[r²SCAN+rVV10] (0001) surface of fluorinated α-Al2O3, 15.3 F atoms/nm², reaction Al* + 3 F* + PEt3(g) → Al vacancy + AlF3(PEt3)(g) at a top Al atom (originally bonded to 3 O and 3 F), 1.37 nm² slab cell (remark: not checked against measurements): overall reaction energy per atom removed = 3.06 eV
[r²SCAN+rVV10] periodic bulk crystal of ScF3 (Pm-3m), etch reaction ScF3(s) + 2 HCl(g) → ScFCl2(g) + 2 HF(g): overall reaction energy per atom removed = 4.00 eV